First-principles data

When Cu$_{2}$Si (copper silicide) (No. 71) is calculated with vdW-DF2 (remark: doubtful: it relaxed to a cell whose proportions differ from the given one's by over 8%), the bulk modulus B is 78 GPa.
When Mg4 S1 Te3 (No. 38) is calculated with DFT-PBEsol, the bulk modulus B is 40 GPa.
When Al7 P2 Sb5 (No. 160) is calculated with PET-MAD-S 1.6+D3(BJ) (machine-learned potential), the bulk modulus B is 59 GPa.
When Mo2 S3 Te3 Zr1 (No. 156) is calculated with rVV10, the bulk modulus B is 41 GPa.
We ran DFT (LDA) on face-centered cubic Sr and found that its bulk modulus B is 14 GPa. When Sr (Fm-3m) is measured, the bulk modulus is 11.61 GPa.
We ran DFT-PBEsol on the Hf-Pd-Cu compound Hf$_{2}$PdCu$_{3}$ (No. 99) and found that its bulk modulus B is 159 GPa.
We ran EAM (force field) on the Au-Mg-Al compound Au$_{6}$MgAl (No. 225) and found that its bulk modulus B is 138 GPa.
When the Hf-Ru-Ni-Al compound HfRuNiAl (No. 216) is calculated with PET-OMat-S (machine-learned potential), the bulk modulus B is 174 GPa.
We ran MACE-MPA-0 (machine-learned potential) on Ca1 Ge1 P1 Pd2 (No. 107) and found that its bulk modulus B is 88 GPa.
We ran DFT-PBEsol on the Zn-Cu-Ir-Sn compound ZnCuIr$_{4}$Sn$_{4}$ (No. 12) and found that its bulk modulus B is 164 GPa.
When the Ba-Mg-Ga compound BaMgGa$_{3}$ (No. 119) is calculated with DFT-PBEsol, the bulk modulus B is 47 GPa.
We ran DFT-PBEsol on Cs2PtF4Cl2 (I4/mmm) and found that its bulk modulus B is 13 GPa.
We ran DFT-PBEsol on Ta3Cu2 (I4/mmm) and found that its bulk modulus B is 198 GPa.
We ran PET-OMat-S (machine-learned potential) on TaMo2CN2 (Cm) and found that its bulk modulus B is 347 GPa.
When MgLu2O4 (Imma) is calculated with DFT-PBEsol, the bulk modulus B is 142 GPa.
When CaAl$_{2}$S$_{4}$ (calcium aluminum sulfide) (No. 97) is calculated with PET-OMat-S (machine-learned potential), the bulk modulus B is 40 GPa.
When As1 Ba1 Ge2 P1 Ru4 Sr1 (No. 38) is calculated with DFT-HSE06, the bulk modulus B is 76 GPa.
When Na1 Sb1 Te2 (No. 160) is calculated with PET-MAD-S 1.6 (machine-learned potential), the bulk modulus B is 27 GPa.
We ran DFT-HSE06 on Bi1 In4 N1 P2 (No. 156) and found that its bulk modulus B is 63 GPa.
We ran rVV10 on NiSc$_{2}$S$_{4}$ (nickel scandium sulfide) (No. 12) (remark: not the ground state) and found that its bulk modulus B is 49 GPa.
We ran PET-OMat-S (machine-learned potential) on SrCuNiP$_{2}$ (strontium copper nickel phosphide) (No. 119) and found that its bulk modulus B is 91 GPa.
When Ti4RuPd (P4/mmm) is calculated with DFT-HSE06, the bulk modulus B is 169 GPa.
When the Pd-Cu-Ga compound PdCuGa$_{2}$ (No. 123) is calculated with DFT-HSE06, the bulk modulus B is 124 GPa.
When HgIn2TeSe3 (Cm) is calculated with DFT-PBEsol, the bulk modulus B is 32 GPa.
We ran PET-OMAD-S (machine-learned potential) on BaAg$_{2}$Si$_{2}$ (barium silver silicide) (No. 139) and found that its bulk modulus B is 72 GPa.
When the Pd-Cu compound Pd$_{3}$Cu (No. 25) is calculated with DFT-PBEsol, the bulk modulus B is 194 GPa.
When the Ir-Ag compound IrAg$_{5}$ (No. 65) is calculated with DFT-PBEsol, the bulk modulus B is 147 GPa.
We ran MACE-MPA-0 (machine-learned potential) on Ba$_{3}$Cu$_{2}$AgO$_{6}$ (barium copper silver oxide) (No. 12) and found that its bulk modulus B is 87 GPa.
When Nb4ZrS9Te (P3m1) is calculated with rVV10, the bulk modulus B is 44 GPa.
We ran DFT-PBEsol on the Sc-Pd-Ga compound Sc$_{3}$PdGa$_{2}$ (No. 123) and found that its bulk modulus B is 97 GPa.
When C1 N1 Ta1 W1 (No. 6) is calculated with DFT-PBEsol, the bulk modulus B is 380 GPa.
We ran PET-OMAD-S (machine-learned potential) on Ba1 I1 K1 Se1 (No. 123) and found that its bulk modulus B is 22 GPa.